Task: estimate the r2SCAN result for Sc5ZrNi4 (P4/mmm).
Answer: states at the Fermi level per eV per atom of its element (Sc 3d) 0.58, states at the Fermi level per eV per atom of its element (Zr 4d) 1.22 and states at the Fermi level per eV per atom of its element (Ni 3d) 0.41

Task: estimate the r²SCAN+U result for AlCrAsO6 (P-31c).
Answer: states at the Fermi level per eV per atom of its element (Al 3p) 0.009, states at the Fermi level per eV per atom of its element (Cr 3d) 0.48, states at the Fermi level per eV per atom of its element (As 4s) 0.002, states at the Fermi level per eV per atom of its element (As 4p) 0.005 and states at the Fermi level per eV per atom of its element (O 2p) 0.24

Task: estimate the r²SCAN+U result for CuPd3O6 (Cmmm).
Answer: states at the Fermi level per eV per atom of its element (Cu 3d) 0.013, states at the Fermi level per eV per atom of its element (Pd 4d) 0.062 and states at the Fermi level per eV per atom of its element (O 2p) 0.018

Q: What does r2SCAN give for HfZrCTe (P-6m2)?
A: The states at the Fermi level per eV per atom of its element (Hf 5d) is 0.30, the states at the Fermi level per eV per atom of its element (Zr 4d) is 0.36, the states at the Fermi level per eV per atom of its element (C 2p) is 0.039, the states at the Fermi level per eV per atom of its element (Te 5s) is 0.006 and the states at the Fermi level per eV per atom of its element (Te 5p) is 0.044.